When Mg,W co-doped antipolar orthorhombic Pbca Hf0.5Zr0.5O2 with 6.25% Mg and 6.25% W on the cation sites (zero external stress, random alloy modelled by one Hf14Zr14Mg2W2O64 SQS) is calculated with r2SCAN meta-GGA (remark: not checked against measurements), the pseudocubic short-axis length is 5.005 Å, the intermediate pseudocubic lattice parameter is 5.068 Å and the maximum pseudocubic lattice parameter is 5.227 Å.
We ran r2SCAN meta-GGA on antipolar orthorhombic (Pbca) HfO2 with Ti on 12.5% of the cation sites (clamped to the polar phase's (001) plane at -2% biaxial strain, in its own lowest orientation, one quasi-random Hf28Ti4O64 cell) (remark: not checked against measurements) and found that its pseudocubic short-axis length is 4.890 Å, its intermediate pseudocubic lattice parameter is 5.134 Å and its maximum pseudocubic lattice parameter is 5.197 Å.
When antipolar Pbca-HfO2 with 6.25% of the host cations replaced by tin (Hf30Sn2O64 SQS supercell, one configuration, matched to the polar phase's (001) plane at -2% biaxial strain, own lowest-energy orientation) is calculated with DFT (PBEsol) (remark: not checked against measurements), the pseudocubic short-axis length is 4.917 Å, the intermediate pseudocubic lattice parameter is 5.129 Å and the maximum pseudocubic lattice parameter is 5.222 Å.
We ran r2SCAN meta-GGA on the P21/c monoclinic phase of Hf0.5Zr0.5O2 with N dopants at 3.12% of anion sites and charge-neutralizing O vacancies at 1.56% of sites (Hf16Zr16O61N2 SQS supercell, one configuration, matched to the polar phase's (001) plane at -2% biaxial strain, own lowest-energy orientation) (remark: not checked against measurements) and found that its pseudocubic short-axis length is 4.952 Å, its intermediate pseudocubic lattice parameter is 5.157 Å and its maximum pseudocubic lattice parameter is 5.392 Å.
When antipolar orthorhombic ZrO2 (space group Pbca) with an anion-site N fraction of 3.12% and a compensating O-site vacancy fraction of 1.56% (sharing the in-plane lattice of the polar phase's (111) film at +2% biaxial strain, in the orientation where its own energy is lowest, Zr32O61N2 computational cell) is calculated with r2SCAN+rVV10 (remark: not checked against measurements), the pseudocubic short-axis length is 5.087 Å, the intermediate pseudocubic lattice parameter is 5.149 Å and the maximum pseudocubic lattice parameter is 5.298 Å.
We ran DFT (PBEsol) on Sr,W co-doped antipolar orthorhombic Pbca HfO2 with 6.25% Sr and 6.25% W on the cation sites (zero external stress, random alloy modelled by one Hf28Sr2W2O64 SQS) (remark: not checked against measurements) and found that its pseudocubic short-axis length is 5.023 Å, its intermediate pseudocubic lattice parameter is 5.077 Å and its maximum pseudocubic lattice parameter is 5.228 Å.
When monoclinic HfO2 (P21/c) alloyed with Sc and Mo at 6.25% and 3.12% of the metal sites, respectively (zero external stress, random alloy modelled by one Hf29Sc2MoO64 SQS) is calculated with DFT (PBEsol) (remark: not checked against measurements), the pseudocubic short-axis length is 5.088 Å, the intermediate pseudocubic lattice parameter is 5.169 Å and the maximum pseudocubic lattice parameter is 5.265 Å.
We ran r2SCAN meta-GGA on Sr,Nb co-doped antipolar orthorhombic Pbca ZrO2 with 6.25% Sr and 12.5% Nb on the cation sites (zero external stress, random alloy modelled by one Zr26Nb4Sr2O64 SQS) (remark: not checked against measurements) and found that its pseudocubic short-axis length is 5.058 Å, its intermediate pseudocubic lattice parameter is 5.116 Å and its maximum pseudocubic lattice parameter is 5.282 Å.